Compound & Symmetry & Theory & Compression modulus [GPa] \\
\hline
rhombohedral NaCaSeCl & R3m, No. 160 & PET-OMat-S (machine-learned potential) & 25 \\
trigonal TiSb$_2$Rh$_9$ & P$\bar{3}$m1, No. 164 & PBEsol & 242 \\
Ti3NbCu2 & P4/mmm & PET-OMat-S (machine-learned potential) & 122 \\
monoclinic AlInV$_2$O$_8$ & C2/m, No. 12 & PET-OMAD-S (machine-learned potential) & 94 \\